According to PBEsol on HSE06 geometries, a complex of a Sn substitutional and a Co interstitial in Si-I (charge +1, spin 1, about C2v symmetry, nucleus: Si with 3 Si at 2.34 to 2.37 Å, 1 Co at 2.49 Å and 1 Sn at 2.57 Å, 2.49 Å from the atom with the most spin, mean of 2 alike) (remark: the isotropic part lacks core polarization) has an isotropic hyperfine interaction with the ²⁹Si nucleus of -5.82 MHz and an anisotropic part b of the silicon-29 hyperfine interaction (where A∥ = a + 2b) of 2.20 MHz.

According to PBEsol on HSE06 geometries, a complex of a vanadium-on-Si substitution and a F interstitial in 4H-SiC (4H polytype, charge -2, spin 1, on the hexagonal site of Si, about Cs symmetry, nucleus: Si with 4 C at 1.82 to 1.90 Å, 3.11 Å from the atom with the most spin, mean of 2 alike) (remark: the isotropic part lacks core polarization) has an isotropic hyperfine interaction with the ²⁹Si nucleus of -15.5 MHz and an anisotropic part b of the silicon-29 hyperfine interaction (where A∥ = a + 2b) of -0.55 MHz.